According to harmonic transition-state theory on r2SCAN+rVV10//rev-vdW-DF2, the elementary step SiH2Cl2* + * → SiHCl2* + H* on Rh(111) (remark: the same calculation in rev-vdW-DF2 missed its lab check on barriers; it probably has a faster way to split; no saddle was found on the path; the slab's lower magnetic state isn't used; a reactant or product has no intact minimum) has a log10 of the backward rate constant in s⁻¹ (300 °C, per site at unit coverages) of -5.9. At the harmonic transition-state theory on r2SCAN+rVV10//rev-vdW-DF2 level, the reaction Mo(CO)(NO)* → Mo(NO)* + CO* on Mo(321) (remark: the same calculation in rev-vdW-DF2 missed its lab check on barriers; a ligand is bound by another atom than usual; a lower path, on which other bonds change too, may exist) shows a log10 of the backward rate constant in s⁻¹ (300 °C, per site at unit coverages) of 8.9. At the harmonic transition-state theory on RPBE//rev-vdW-DF2 level, the reaction Ti(CH3)2(Cp)* → Ti(CH3)2* + (Cp)* on Si-terminated C49-TiSi2(021) (axes a < c < b) (remark: a bond is so stretched that an adsorbate may be little more than its pieces) shows a log10 of the backward rate constant in s⁻¹ (300 °C, per site at unit coverages) of 5.5. According to harmonic transition-state theory on RPBE//rev-vdW-DF2, the reaction O2* → 2 O* on Ru(0001) precovered with 2.9 tmm per nm² (1.02 nm² cell, tmm: trimethylenemethane) (remark: no saddle, as the path falls straight to the products) has a log10 of the backward rate constant in s⁻¹ (300 °C, per site at unit coverages) of -16.1. According to harmonic transition-state theory on RPBE//rev-vdW-DF2, the dissociation of adsorbed cyclo[C(CH3)(SiCl)CHCHCHCH] into adsorbed MeCp and SiCl on the Si-terminated (011) surface of PtSi (lattice parameters b < a < c) (remark: no saddle, as the path falls straight to the products) has a log10 of the backward rate constant in s⁻¹ (300 °C, per site at unit coverages) of 6.2. At the harmonic transition-state theory on optB88-vdW//rev-vdW-DF2 level, the elementary step O2* → 2 O* on the Si termination of tetragonal MoSi2(112) at a precoverage of 7.3 O nm⁻² (1.24 nm² cell) (remark: the same calculation in rev-vdW-DF2 missed its lab check on clean surfaces' barriers; the surface itself rearranges; the layer rearranges into a lower form than its reference; the layer has a lower arrangement that the search missed; counts from the reactant's rearranged layer; the top may be too high, as its layer is in a higher form than the reactant's; may include a further rebuilding of the surface) shows a log10 of the backward rate constant in s⁻¹ (300 °C, per site at unit coverages) of -40.3. According to harmonic transition-state theory on rev-vdW-DF2, the dissociation of adsorbed NbCl into adsorbed Nb and Cl on Si-terminated NbSi2(10-12) (remark: this method missed its lab check on barriers; the surface itself rearranges) has a log10 of the backward rate constant in s⁻¹ (300 °C, per site at unit coverages) of 9.3. At the harmonic transition-state theory on RPBE//rev-vdW-DF2 level, C6* (chain) → CCCC* + C2* on Al/Co-terminated CoAl(110) (chain-C6: a chain of bare carbon atoms) (remark: the program warned about an electronic state; the barrier may be too low, as DFT didn't follow the whole path) shows a log10 of the backward rate constant in s⁻¹ (300 °C, per site at unit coverages) of 1.0. According to harmonic transition-state theory on optB88-vdW//rev-vdW-DF2, the reaction CHOH* → HCO* + H* on Si-terminated tetragonal WSi2(112) (remark: the same calculation in rev-vdW-DF2 missed its lab check on barriers) has a log10 of the backward rate constant in s⁻¹ (300 °C, per site at unit coverages) of 0.6. At the harmonic transition-state theory on rev-vdW-DF2 level, the splitting of CHCHC* into CHC* and CH* on the TaSi2(10-12) surface with silicon as the outermost layer (remark: this method missed its lab check on barriers; a much lower path may exist) shows a log10 of the backward rate constant in s⁻¹ (300 °C, per site at unit coverages) of -0.3. According to harmonic transition-state theory on rev-vdW-DF2, SiCl3N(C(CH3)(NCH(CH3)2))(CH(CH3)2)* → iPr-amd* + SiCl3* on the Si-terminated CoSi2(111) surface (iPr-amd: N,N'-diisopropylacetamidinate) (remark: this method missed its lab check on barriers; a lower path, on which other bonds change too, may exist) has a log10 of the backward rate constant in s⁻¹ (300 °C, per site at unit coverages) of -20.0 and a log10 of the reaction probability per collision from the gas (300 °C) of -22.6. At the harmonic transition-state theory on r2SCAN+rVV10//rev-vdW-DF2 level, Al(CH3CH(CH2)CH3)3(ad) + Ti(CH3)Cl3(ad) → Al(CH3CH(CH2)CH3)3Cl(ad) + Ti(CH3)Cl2(ad) on γ-TiAl(110) (Al-terminated) (remark: the same calculation in rev-vdW-DF2 missed its lab check on barriers; the energy of spin polarization is rev-vdW-DF2's; the saddle is only one stage's, and another may be higher; DFT didn't follow the whole path; the slab's lower magnetic state isn't used) shows a log10 of the backward rate constant in s⁻¹ (300 °C, per site at unit coverages) of 11.1. At the harmonic transition-state theory on RPBE//rev-vdW-DF2 level, the reaction Ru(acac)2(CO)2* → Ru(acac)2(CO)* + CO* on Ru/Si-terminated CsCl-type RuSi(110) (acac: acetylacetonate) shows a log10 of the backward rate constant in s⁻¹ (300 °C, per site at unit coverages) of -3.0 and a log10 of the reaction probability per collision from the gas (300 °C) of -26.4. At the harmonic transition-state theory on r2SCAN+rVV10//rev-vdW-DF2 level, the reaction CH3C(CH2)NC* → CH2C(CH2)NC* + H* on Ni/Si-terminated NiSi(111) (remark: the same calculation in rev-vdW-DF2 missed its lab check on barriers; the barrier may be far too high, as the path may not begin at the reactant's lowest pose) shows a log10 of the backward rate constant in s⁻¹ (300 °C, per site at unit coverages) of 1.7. According to harmonic transition-state theory on optB88-vdW//rev-vdW-DF2, the reaction Al(CH3CH(CH2)CH3)2Cl* → Al(CH3CH(CH2)CH3)Cl* + CH3CH(CH2)CH3* on Al/Ir-terminated IrAl(110) (remark: the same calculation in rev-vdW-DF2 missed its lab check on barriers) has a log10 of the backward rate constant in s⁻¹ (300 °C, per site at unit coverages) of 4.7 and a log10 of the reaction probability per collision from the gas (300 °C) of 0.0. At the harmonic transition-state theory on rev-vdW-DF2 level, the reaction WHCl5* + H* → WCl5* + H2* on W(110) (remark: this method missed its lab check on barriers; only an estimate, as no saddle converged) shows a log10 of the backward rate constant in s⁻¹ (300 °C, per site at unit coverages) of -5.3. According to harmonic transition-state theory on r2SCAN+rVV10//rev-vdW-DF2, Mo(HI)(NH)* dissociation to Mo(NH)* + HI* on β-Mo2N(001) (Mo/N termination) (remark: the same calculation in rev-vdW-DF2 missed its lab check on barriers; the program warned about an electronic state) has a log10 of the backward rate constant in s⁻¹ (300 °C, per site at unit coverages) of 10.6. According to harmonic transition-state theory on RPBE//rev-vdW-DF2, O3* dissociation to O2* + O* on O/Ir(111) with an initial coverage of 9.7 O atoms/nm² (1.03 nm² cell) (remark: the layer rearranges into a higher form than its reference, and a lower one may exist; the search may have missed a lower arrangement of the layer; the barrier may be too low, as DFT didn't follow the whole path) has a log10 of the backward rate constant in s⁻¹ (300 °C, per site at unit coverages) of 6.5 and a log10 of the reaction probability per collision from the gas (300 °C, if the layer doesn't block it) of -0.1. At the harmonic transition-state theory on rev-vdW-DF2 level, the reaction Sc(Cp)* → Sc(cyclo[CCHCHCHCH])* + H* on Al/Sc-terminated Al3Sc(111) precovered with 13.8 Al per nm² (1.16 nm² cell) (remark: this method missed its lab check on clean surfaces' barriers; the surface itself rearranges) shows a log10 of the backward rate constant in s⁻¹ (300 °C, per site at unit coverages) of 2.9. At the harmonic transition-state theory on RPBE//rev-vdW-DF2 level, NH3* + I* → NH2* + HI* on TiN(100) (N/Ti termination) shows a log10 of the backward rate constant in s⁻¹ (300 °C, per site at unit coverages) of 12.0. At the harmonic transition-state theory on RPBE//rev-vdW-DF2 level, the reaction Ru(C6H6)(chd)* → Ru(cyclo[CCHCHCHCHCH])(chd)* + H* on Al-terminated RuAl(100) (chd: 1,3-cyclohexadiene) (remark: the barrier may be too low, as DFT didn't follow the whole path) shows a log10 of the backward rate constant in s⁻¹ (300 °C, per site at unit coverages) of -8.8 and a log10 of the reaction probability per collision from the gas (300 °C) of -16.6. At the harmonic transition-state theory on RPBE//rev-vdW-DF2 level, the reaction Al(CH3)3* + TaCl5* → Al(CH3)3Cl* + TaCl4* on the Al-terminated Al3Ta(110) surface (remark: the program warned about an electronic state; further bonds break past the saddle) shows a log10 of the backward rate constant in s⁻¹ (300 °C, per site at unit coverages) of -4.0. According to harmonic transition-state theory on RPBE//rev-vdW-DF2, the reaction Si3H8* + Br* → SiH3SiH2SiH2* + HBr* on Si-terminated ZrSi2(021) (axes c < a < b) has a log10 of the backward rate constant in s⁻¹ (300 °C, per site at unit coverages) of 3.4. According to harmonic transition-state theory on optB88-vdW//rev-vdW-DF2, CNH2* → NH2* + C* on Co/Si-terminated CoSi(100) (remark: the same calculation in rev-vdW-DF2 missed its lab check on barriers; the surface itself rearranges) has a log10 of the backward rate constant in s⁻¹ (300 °C, per site at unit coverages) of 1.7. According to harmonic transition-state theory on optB88-vdW//rev-vdW-DF2, loss of a C atom from CCCC* to give CCC* + C* on an Al-terminated θ-CuAl2(001) slab (remark: the same calculation in rev-vdW-DF2 missed its lab check on barriers; the surface itself rearranges; a much lower path may exist) has a log10 of the backward rate constant in s⁻¹ (300 °C, per site at unit coverages) of 1.7.